First-principles data

Within r²SCAN on r²SCAN+rVV10 geometries, a C atom (bonded to 2 O and C) of intact adsorbed acetic acid on fluorinated wurtzite ZnO(10-10) (F coverage 11.9 nm⁻²) (adsorbed at a surface density of 0.75 × 10¹⁴ per cm²) (remark: the surface is metastable, as it has a lower form; less sure, as electrons probably drifted into a level that the hole pulls down) is found to have a Q_Bader of C (final state, incl. core-hole charge) of 0.45 e and a core-hole-induced increase in the adsorbate's Bader electron count (overestimates CT) of 0.26.
A C atom (bonded to 3 H and S) of intact adsorbed MeSH on p(2×2) asymmetric-dimer reconstruction of clean Ge(100) (adsorbed at a surface density of 0.78 × 10¹⁴ per cm²) was studied in r²SCAN on r²SCAN+rVV10 geometries, where its net Bader charge of the carbon atom in the ground state equals -0.16 e.